First-principles data

CrBO4 [I-4], (100) surface, 4.6 Å film; WC (remark: doubtful: it includes the strain energy of another functional's geometry); surface energy σ: 0.50 J m⁻²
KGaPo2 [#140], (1 0 1) surface, 11.0 Å thin film; WC; E_vac − E_VBM: 4.29 eV
bromide of Millon's base (Hg2NBr), Te atom occupying a Br lattice site (TeBr) (6-fold site), 1/8 substitution; MS-PBEl; M_tot per cell: 1 μB; highest spin moment of any atom: 0.380 μB
Ni3Ge [I4/mmm], (100) surface, 7.2 Å film; DFT-r2SCAN; average nearest-neighbor distance ⟨d_NN⟩: 2.396 Å; film thickness t from the outermost nuclear positions: 5.510 Å; separation of the closest pair of atoms: 2.378 Å
La3ScSn12 [P4/mmm], neutral La vacancy (site 1 of 2), 32-atom cell, from the pure elements; DFT-r2SCAN (remark: doubtful); energy of formation: 2.88 eV
V6Mo2Mn [C2/m], (001) surface, 18.9 Å film; MACE-MPA-0 (machine-learned potential); surface energy σ: 3.22 J m⁻²
InSnBi [#156]; OFR2; near-Fermi-level density of states (DOS, window half-width ≈ 0.4 eV): 0.543 states/eV per atom
Ta2Mn [#139], (0 0 1) surface, 9.7 Å thin film; DFT-r2SCAN; surface energy σ: 3.35 J m⁻²
D1a TiCu4, (1 0 0) surface, 8.7 Å thin film; OFR2; WF: 4.50 eV
Sb4SeTe5 [#44]; DFT-HSE06; near-Fermi-level density of states (DOS, window half-width ≈ 0.2 eV): 0.547 states/eV per atom
Sr2Pd3Ge [R-3m], neutral Ge-on-Pd antisite, 24-atom cell, from the pure elements; DFT-HSE06 (remark: doubtful: it includes the strain energy of another functional's geometry); energy of formation: 0.95 eV
Rh2Zn4GeSi [#187], (11-20) surface, 6.1 Å thin film; PET-OMat-S (machine-learned potential) (remark: doubtful: the cells may differ in a second way, such as a distortion that only some of them made, so their differences needn't come from the stated change); surface energy σ: 1.14 J m⁻²
Mn2SnF6 [#162], neutral vacant Mn site (VMn), supercell size: 27 atoms; PBEsol+DMFT; maximum dynamically screened moment of a d shell in the paramagnetic state: 4.913 μB; largest equal-time local magnetic moment of any d shell: 4.921 μB
HfPdCu [#129], Ni atom occupying a Pd lattice site (NiPd), 1/8 substitution; DFT-PBEsol; near-Fermi-level density of states (DOS, window half-width ≈ 0.4 eV): 0.347 states/eV per atom
Cu2ZnGa2S5 [#8]; rSCAN (remark: doubtful: it includes the strain energy of another functional's geometry); ΔE_f: -0.76 eV atom⁻¹
LaPt2Zn2 [#139], Ga atom occupying a Zn lattice site (GaZn), dopant: Ga, 25%; DFT-r2SCAN; near-Fermi-level density of states (DOS, window half-width ≈ 0.4 eV): 0.474 states/eV per atom